DFT results

HSE06 hybrid DFT predicts that cubic BN has a calculated band gap of 5.81 eV. In experiments on it, the band gap is 6.4 eV (zincblende, 300 K, indirect).